Calculated properties

orthorhombic TiSi(110) grown on face-centered cubic Au(110), coincidence cell 4; r2SCAN+rVV10; work per unit area to separate the interface into two free surfaces 2.57 J m⁻²; shortest interfacial contact distance 2.40 Å; contact potential difference Φ(TiSi) − Φ(Au) -0.986 eV
cubic YZn(110) grown on cubic BaO(100), coincidence cell 2; r2SCAN+rVV10; shortest interfacial contact distance 2.16 Å; interface dipole (ID) 2.92 eV
Ag(111) on Ta2O5(100) (B-type pentoxide structure); r2SCAN+rVV10 with HSE06 band edges; electron Schottky barrier 0.467 eV
In0.1875Al0.125Ga0.6875As0.375P0.625/GaP0.4375As0.5625 interface, strained to GaAs (001); HSE06+SOC; conduction band step from In0.1875Al0.125Ga0.6875As0.375P0.625 to GaP0.4375As0.5625 0.00517 eV; valence band step from GaP0.4375As0.5625 to In0.1875Al0.125Ga0.6875As0.375P0.625 -0.152 eV; calculated band gap Eg of In0.1875Al0.125Ga0.6875As0.375P0.625 1.82 eV; calculated band gap Eg of GaP0.4375As0.5625 1.67 eV
orthorhombic ZnGeN2(120)/monoclinic BiVO4(11-1); r2SCAN+rVV10 with HSE06 band edges; valence band step from BiVO4 to ZnGeN2 0.572 eV; conduction band step from BiVO4 to ZnGeN2 0.698 eV
cubic Ir3Ge7(110) grown on tetragonal InGaAs2(112) [zincblende (110)], coincidence cell 3; r2SCAN+rVV10 (remark: this method failed a lab check: work of separation); work per unit area to separate the interface into two free surfaces 1.58 J m⁻²
P4/mmm MnIr(101) on Fd-3m LaRh2(111); r2SCAN+rVV10; work per unit area to separate the interface into two free surfaces 3.34 J m⁻²; shortest interfacial contact distance 2.61 Å; contact potential difference Φ(MnIr) − Φ(LaRh2) 1.91 eV
monoclinic Bi2Se3O10(11-1) grown on cubic GaSb(110); r2SCAN+rVV10; work per unit area to separate the interface into two free surfaces 0.498 J m⁻²; shortest interfacial contact distance 1.95 Å; interface dipole (ID) 0.491 eV
rutile-type RuO2(100) grown on L-Mg2NF(001); r2SCAN+rVV10; shortest interfacial contact distance 2.00 Å; interface dipole (ID) 1.65 eV
rhombohedral PdCoO2(01-12) grown on tetragonal BaTiO3(110); r2SCAN+rVV10; shortest interfacial contact distance 1.88 Å; interface dipole (ID) 1.28 eV
face-centered cubic Ag(100) grown on cubic BaSnO3(100); r2SCAN+rVV10; shortest interfacial contact distance 2.42 Å; interface dipole (ID) -0.0146 eV
cubic InP(100)/cubic RuS2(100); r2SCAN+rVV10 with HSE06 band edges; valence band step from RuS2 to InP 0.723 eV; conduction band step from RuS2 to InP 0.356 eV
cubic YB12(100) grown on monoclinic Ir4Si5(001); r2SCAN+rVV10; work per unit area to separate the interface into two free surfaces 2.79 J m⁻²; shortest interfacial contact distance 1.93 Å; contact potential difference Φ(YB12) − Φ(Ir4Si5) 0.852 eV
tetragonal TiAl(101) grown on cubic antiperovskite Ca3PN(100), coincidence cell 4; r2SCAN+rVV10 (remark: this method failed a lab check: work of separation); work per unit area to separate the interface into two free surfaces 1.85 J m⁻²
orthorhombic CaTiO3(010) grown on cubic SrTiO3(100); r2SCAN+rVV10; work per unit area to separate the interface into two free surfaces 2.86 J m⁻²; shortest interfacial contact distance 1.92 Å; interface dipole (ID) -2.15 eV
rock-salt BaO; r2SCAN; ρ 5.97 g/cc; ΔE vs. competing phases -514 meV/atom; atomisation energy per atom 5.19 eV atom⁻¹ [experiment: density = 5.992 g/cm³, cohesive energy = 983 kJ/mol (298.15 K, enthalpy of atomisation at 298 K)]
amorphous BaZrO3 on 4H-SiC; dielectric-dependent PBE0 (remark: a learned potential made the glass); calculated band gap of the dielectric 5.39 eV
tetragonal ThOS(001) grown on cubic BaSnO3(100); r2SCAN+rVV10; work per unit area to separate the interface into two free surfaces 1.05 J m⁻²; shortest interfacial contact distance 2.55 Å; interface dipole (ID) 1.12 eV
ZrCuSiP (P4/nmm), (112) surface; r2SCAN; WF 4.43 eV
face-centered cubic Pt(111) grown on hexagonal Tc(10-11), coincidence cell 3; r2SCAN+rVV10; work per unit area to separate the interface into two free surfaces 5.95 J m⁻²; shortest interfacial contact distance 2.68 Å; contact potential difference Φ(Pt) − Φ(Tc) 1.03 eV
C2/m As2Te3(001) on Cmce Bi2TeO6(010); r2SCAN+rVV10 with HSE06 band edges; valence band step from Bi2TeO6 to As2Te3 2.20 eV; conduction band step from Bi2TeO6 to As2Te3 -0.104 eV
I4/mmm XeF2(101) on F-43m GaAs(100); r2SCAN+rVV10; work per unit area to separate the interface into two free surfaces 1.72 J m⁻²; shortest interfacial contact distance 1.76 Å; interface dipole (ID) 2.53 eV
cubic antiperovskite Ca3PN(110) with a cubic LaPb3(110) overlayer; r2SCAN+rVV10 with HSE06 band edges (remark: this method failed a lab check: a barrier's change between two metals on one substrate); electron Schottky barrier 1.08 eV; hole Schottky barrier 0.533 eV
TiAl(101) on top of LaOBr(001) (matlockite type); r2SCAN+rVV10; interfacial distance 2.58 Å
cubic TiN(100) grown on tetragonal NbTe4(100); r2SCAN+rVV10; work per unit area to separate the interface into two free surfaces 0.886 J m⁻²; shortest interfacial contact distance 2.84 Å; contact potential difference Φ(TiN) − Φ(NbTe4) -2.03 eV
monoclinic Ba3As14(011)/trigonal La2O2Se(0001); r2SCAN+rVV10 with HSE06 band edges; valence band step from La2O2Se to Ba3As14 0.0668 eV; conduction band step from La2O2Se to Ba3As14 -1.44 eV
TiSi2–Si(001) interface; r2SCAN with HSE06 band edges; electron Schottky barrier 0.450 eV; hole Schottky barrier 0.669 eV [experiment: TiSi2 on Si: Schottky barrier for electrons = 0.61 eV (n-type), Schottky barrier for holes = 0.51 eV (p-type)]
Fm-3m Pt(100) on Pnma Cr3C2(001); r2SCAN+rVV10; work per unit area to separate the interface into two free surfaces 5.83 J m⁻²; shortest interfacial contact distance 2.24 Å; contact potential difference Φ(Pt) − Φ(Cr3C2) 1.05 eV
tetragonal ZrAl3(001) grown on tetragonal ZnSnAs2(110); r2SCAN+rVV10; shortest interfacial contact distance 2.67 Å; interface dipole (ID) -0.408 eV
bilayer with Mg(OH)2 on top of SnSe2; r2SCAN+rVV10 with HSE06 band edges (remark: unreliable, as it has next to no gap); conduction band step from SnSe2 to Mg(OH)2 3.70 eV
bct In(101) grown on PbFCl-type LaSF(101), coincidence cell 3; r2SCAN+rVV10 (remark: this method failed a lab check: work of separation); work per unit area to separate the interface into two free surfaces 0.512 J m⁻²
trigonal HfS2(0001)/orthorhombic SiSe2(010); r2SCAN+rVV10 with HSE06 band edges; valence band step from SiSe2 to HfS2 -0.251 eV; conduction band step from SiSe2 to HfS2 -1.06 eV